DFT results

At the r2SCAN+D3(BJ) level, neutral antisite Zn on the Al sublattice in orthorhombic Ca5Zn2Al (No. 69) (32-atom cell, chemical potentials of the pure elements) shows a defect formation energy of 0.22 eV.